Simulation summary

## tetragonal TaWMo3 (I4mm, #107), vanadium at the Ta position, 20% V
HSEsol results
density of states within about 0.4 eV of the Fermi level: 0.324 states/eV per atom

## ThBrCl (P21/m), Se substituting for Br, 1 in 8
r2SCAN+D3(BJ) results
density of states within about 0.4 eV of the Fermi level: 0.440 states/eV per atom

## (010) monoclinic Ni3Sn2Sb2 surface (Cm, #8), 4.0 Å film
MACE-MPA-0 (machine-learned potential) results
surface energy: 0.79 J/m2

## monoclinic Ag3Cd2HgP3S12 (C2, #5)
PET-MAD-S 1.6 (machine-learned potential) results
transverse speed of sound in a polycrystal: 1.572 km/s
elastic Debye temperature: 181.4 K

## monoclinic IrPtGe2 (P21/m, #11), neutral Pt vacancy, 32-atom cell
HSE06 results
density of states within about 0.4 eV of the Fermi level: 0.158 states/eV per atom

## trigonal Zr3PdAl3Ge2 (P31m, #157), Si at the Ge position, 1 in 6
sX-LDA results
density of states within about 0.4 eV of the Fermi level: 0.549 states/eV per atom

## tetragonal La12In3Ga (P4/mmm, #123), Zr at the La position (site 3 of 5), 1 in 24
r2SCAN results
lattice constant a: 4.987 Å
lattice constant c: 20.25 Å
mean distance from the doped site to its 12 nearest neighbours: 3.445 Å
change in volume per atom: -1.590 %

## tetragonal Hf4FePt (P4/mcc, #124), neutral Pt vacancy, 24-atom cell
r2SCAN+rVV10 results
density of states within about 0.4 eV of the Fermi level: 1.020 states/eV per atom

## Rb3KH4 (Pm-3m), neutral K vacancy, 32-atom cell
PBEsol results
remark: doubtful: the moment doesn't fit the electron count, so bands are partly filled on this k-mesh
net spin moment of the cell: 0.874 μB
largest spin moment on one atom: 0.072 μB

## NaInGe (F-43m)
HSE06 results
density of states within about 0.4 eV of the Fermi level: 0.049 states/eV per atom

## tetragonal silicon diselenide (SiSe2) (P-4m2, #115), nanosheet, 1 layer
LDA+SOC results
ionization energy: 4.99 eV

## TlSbSe2 (P1), neutral Se vacancy (site 3 of 4), 32-atom cell, from the pure elements
HSE06 results
remark: doubtful: it includes the strain energy of another functional's geometry
defect formation energy: 1.31 eV

## triclinic Ag3Br2Cl2 (P-1, #2)
mBEEF results
calculated band gap: 0.00 eV

## monoclinic In3GaAl2As6 (Cm, #8)
r2SCAN results
energy of formation: -0.47 eV/atom

## tetragonal USbBi (P4/nmm, #129), neutral Bi vacancy, 24-atom cell
BEEF-vdW results
density of states within about 0.4 eV of the Fermi level: 1.900 states/eV per atom
net spin moment of the cell: 0.005 μB
largest spin moment on one atom: 2.247 μB

## HfTi2NbN4 (P4mm), neutral Ti-on-Nb antisite, 32-atom cell
optPBE-vdW results
density of states within about 0.4 eV of the Fermi level: 0.433 states/eV per atom

## (010) monoclinic Co2Ge3 surface (C2/c, #15), 7.4 Å film
MACE-MPA-0 (machine-learned potential) results
surface energy: 1.00 J/m2

## RhZnSn (F-43m), Ni substituting for Zn, 1 in 8
HSE06 results
substitution energy: 0.96 eV

## Ba2CuGa3Al4 (P-4m2)
r2SCAN results
lattice constant a: 4.481 Å
lattice constant c: 11.02 Å

## tetragonal vanadium monoxide (VO) (P4/nmm, #129), (100) surface, 12.6 Å film
WC results
density of states within about 0.2 eV of the Fermi level: 0.516 states/eV per atom

## (101) tetragonal BaAl2Si2 surface (I4/mmm, #139), 8.0 Å film
HSE06 results
density of states within about 0.2 eV of the Fermi level: 0.217 states/eV per atom

## UB2O6 (C2), sheet, 1 layer
rVV10 results
electron affinity: 5.73 eV

## NiCu3 (Pmmn), (001) surface, 12.9 Å film
r2SCAN+rVV10 results
remark: doubtful
density of states within about 0.2 eV of the Fermi level: 0.411 states/eV per atom

## (100) antiperovskite Cr3NAs surface, 7.9 Å film
r2SCAN results
remark: doubtful: the cells may be in different spin or electronic states, so their differences needn't come from the stated change
density of states within about 0.2 eV of the Fermi level: 0.386 states/eV per atom
spin polarisation near the Fermi level: 46.65 %
largest spin moment on one atom: 2.744 μB